Simulation summary

* Ba2Ag6S5 (P-1, triclinic): r2SCAN+rVV10 net moment 0.00 μB/atom
* Ga2O3:Mg ([Mg] = 10^15 cm⁻³, growth temperature 850 °C, anion share 1): our DFT code (r2SCAN) acceptor level 0.385 eV
* WSe2, doped with 10^20.3 cm⁻³ Nb, grown at 950 °C with anion share 0.7: VASP (PBEsol with hybrid band edges) (remark: an upper limit) log10 of the compensating charge per cm³ 12
* tetragonal CsPb2Cl5 (I4/mcm), S on Cl's site: r2SCAN+rVV10, against HSE06's band edges defect's donor level, below the conduction-band bottom 3.64 eV, dopant's acceptor level above the valence-band top 1.31 eV, defect's deepest level, from the nearer band edge 1.31 eV
* SiO2: α-quartz with 2 C and 1 N added, and 2 O removed, in charge state +1, structure a287ac: our DFT code (PBEsol) energy from the start -0.79 eV
* PdSnF8 (C2, monoclinic): rev-vdW-DF2 net moment 0.00 μB/atom
* GaSe:Cd ([Cd] = 10^17 cm⁻³, growth temperature 700 °C, anion share 1): HSE06 defect energies in mass action (remark: in holes, at the solubility limit) log10 of the doping limit per cm³ 15.49
* URh2Si2 (I4/mmm): r2SCAN meta-GGA density 10.11 g/cm³, energy above competing phases -110 meV/atom, cohesive energy 6.11 eV/atom, states at Fermi level 0.57 per eV per atom